{"compound": "bare Ti(0001) surface", "system": "surface Ti atom (bonded to H and 9 Ti; 0.1 Å below the adsorbate-free surface's top heavy atom) beside reacted EtOH (split into C2H5O (on Ti) and H (on Ti)), coverage 0.84 per nm²", "method": "r2SCAN on r2SCAN+rVV10 geometries", "remark": "other products may be lower", "initial-state Bader charge of Ti (no core hole) [e]": 0.11, "Bader charge on Ti in the core-hole state, including the charge of the hole [e]": -0.53}
{"compound": "hydrogenated amorphous silicon, with 10% H (modelled as H12Si108)", "system": "reaction Si-H + NH3 → Si-NH2 + H2 of one molecule with one Si-H bond, at one 1.5 Å bond picked as typical, with the attacked Si bonded to H at 1.50, Si at 2.33, Si at 2.35 and Si at 2.48 Å, and the leaving H to 1 Si", "method": "PBE0-D3(BJ) on r2SCAN+rVV10 geometries", "remark": "a learned potential made the glass; the highest of 2 saddles", "calculated gamma-point energy gap of the simulation cell at the TS geometry [eV]": 2.22}
{"compound": "4H-SiC (P63mc) with Mg on 2.78% of the C sites (1.3×10²¹ cm⁻³)", "system": "periodic array of neutral dopants, site beside 4 Si (quasi-cubic), at the undoped r2SCAN lattice, site symmetry 1, no spin-orbit coupling", "method": "TASK on r2SCAN geometries", "remark": "not checked against measurements; another form is close in energy, and other methods may prefer it", "dopant-induced VB edge shift (host-core reference) [eV]": -0.132, "valence-band-edge spectral weight after doping [%]": 87, "proportion of the VBM wavefunction residing on Mg [%]": 0.2, "doping-induced conduction band edge shift (aligned at the host cores) [eV]": 0.150, "remaining spectral weight at the bottom of the conduction band [%]": 69, "fraction of the conduction band edge state on magnesium [%]": 1.3}
{"compound": "KTaO3", "space_group": "Pm-3m", "system": "cubic perovskite structure, in shear on (001) along [110], other stresses relaxed", "method": "r²SCAN", "remark": "past the first instability in r2SCAN", "stored elastic energy under 49% shear deformation [meV/atom]": 994.1}
{"compound": "monoclinic ZrO2", "space_group": "P21/c", "system": "C on O's site next to Sc on Zr's site, in its lowest form at each charge", "method": "DD-r2SCAN", "remark": "the supercell may bias an open shell's anisotropy; not checked against measurements", "∂E^f/∂ε_biax, (001) plane, tensile ε > 0, q = +1, EF = VBM [meV/%]": -9, "strain sensitivity of the charged-state formation energy at the VBM, q = +1, uniaxial tensile stress along [100], signed per unit tensile strain [meV/%]": -41}
{"compound": "H-terminated Ge(111) (one H per surface Ge atom)", "system": "etch step (*Ge)GeHF2 + HF(g) + H2O(g) → *GeH + GeHF3(g) + H2O(g) (HF breaking the last Ge-Ge back bond, with H2O as the proton's relay), 1.25 nm² cell", "method": "r2SCAN+rVV10", "dipole change Δμ per cell along the outward surface normal (TS minus starting surface) [e Å]": 0.04, "TS Hirshfeld charge (reacting F atom) [e]": -0.26, "TS Hirshfeld charge (reacting O atom) [e]": -0.14, "Δμ⊥ per cell (outward positive, post-step minus pre-step surface, any gas product gone) [e Å]": 0.27}
{"compound": "Bi3SbTe6", "space_group": "R-3m", "system": "interstitial W, an ordered alloy, with the pure elements as reservoirs", "method": "rev-vdW-DF2 with HSE06 band edges", "remark": "a lower state may be missing; not checked against measurements", "midgap formation energy [eV]": 3.02, "most stable charge state with the Fermi level at midgap [e]": 2}
{"compound": "rhodium monosilicide", "space_group": "Pnma", "system": "Ag_i migration, axes b < a < c", "method": "r²SCAN", "remark": "not checked against measurements", "activation energy for migration in the [010] direction [eV]": 0.89, "migration barrier within the (100) plane [eV]": 1.48, "barrier to long-range 3D migration [eV]": 1.64, "formation energy of the highest transition state for Ag migration, referenced to bulk Ag [eV]": 4.98, "energy of the true interstitial relative to the lowest-energy configuration, in which it occupies a host site [eV]": 0.89, "activation energy for migration as a true interstitial, with no stop on a host atom's site [eV]": 2.01}
{"compound": "ligand swap between SiH[N(CH3)2]3 and BH3 in the gas phase, forming SiH2[N(CH3)2]2 + BH2N(CH3)2", "method": "ωB97M-V//ωB97X-D3(BJ)", "ratio of the Eckart tunneling-corrected to the uncorrected rate constant for the highest TS at 100 °C": 1, "ratio of the Eckart tunneling-corrected to the uncorrected rate constant for the highest TS at 200 °C": 1, "ratio of the Eckart tunneling-corrected to the uncorrected rate constant for the highest TS at 300 °C": 1, "ratio of the Eckart tunneling-corrected to the uncorrected rate constant for the highest TS at 400 °C": 1}
{"compound": "gaseous Co(SiH3)(CO)3", "system": "name: tricarbonyl(silyl)cobalt", "method": "binary-encounter-Bethe (BEB) theory on G0W0 levels//ωB97X-D3(BJ)", "remark": "not checked against measurements", "electron-impact ionization rate constant (Maxwellian EEDF, Te = 2 eV) [m³/s]": 4.9e-16, "electron-impact ionization rate constant (Maxwellian EEDF, Te = 3 eV) [m³/s]": 3.3e-15, "electron-impact ionization rate constant (Maxwellian EEDF, Te = 5 eV) [m³/s]": 2e-14, "electron-impact ionization rate constant (Maxwellian EEDF, Te = 10 eV) [m³/s]": 1e-13}
{"compound": "H at an interstitial site in amorphous In-Ga-Sn oxide (In:Ga:Sn = 1:1:1 at. ratio)", "system": "mean over sites, Fermi level at the conduction band minimum, against ½H2", "method": "HSE06 (relaxed in HSE06)", "remark": "a learned potential made the glass; not checked against measurements; some of its traps are shallow in r2SCAN, and may ionise in a larger cell", "formation energy in charge state -1 [eV]": 0.19}
{"compound": "Pb-substituted GaN (P63mc, Ga-site dopant fraction 2.78%, dopant concentration 1.2×10²¹ cm⁻³)", "system": "periodic array of neutral dopants, at the undoped r2SCAN lattice, no spin-orbit coupling", "method": "r²SCAN", "remark": "not checked against measurements; its carriers are neither clearly free nor bound", "net magnetisation per impurity atom [μB]": 0.94, "spin magnetic moment at the Pb site [μB]": 0.19, "magnetic moment on the nearest neighbors of Pb [μB]": 0.56}
{"compound": "Ru(0001) with one hcp-bound O atom per four top-layer Ru atoms (2×2 periodicity)", "system": "F atom (bonded to S; one of 2 alike) of intact adsorbed SF4, coverage 0.99 per nm²", "method": "PBEsol ΔSCF on r2SCAN+rVV10 geometries", "remark": "its lab check passed, but had no case like this; at best metastable, as a reacted form is lower; a bond of the surface opens", "F 1s core-level binding energy relative to EF (calibrated against one experimental peak) [eV]": 684.82}
{"compound": "reaction NiCp(NO)(g) + 1/2 (CH3)3CNH2(g) → Ni(s) + 9/4 C2H4(g) + 3/2 HCN(g) + CO(g)", "method": "ωB97M-V with measured sublimation enthalpies", "remark": "this method missed its lab check", "enthalpy of reaction at 298 K [eV]": 0.02}
{"compound": "molybdenite (moly disulfide)", "space_group": "P6_3/mmc", "system": "N_S center, 2H polytype, at the measured lattice, charge -1, C3v symmetry", "method": "GGA-PBEsol", "⟨d(N–Mo)⟩ over 3 Mo neighbors of the defect N [Å]": 2.014}
{"compound": "reaction Mo((CH3)3CN)2(N(CH3)2)2* → Mo((CH3)3CN)2(N(CH3)2)* + N(CH3)2* on Si-terminated tetragonal MoSi2(112) precovered with 2.4 N(CH3)2 per nm²", "system": "1.65 nm² cell", "method": "RPBE//rev-vdW-DF2", "remark": "the surface itself rearranges; the layer rearranges into a higher form than its reference, and a lower one may exist", "apparent activation barrier, referenced to the gas-phase reactant [eV]": 3.16}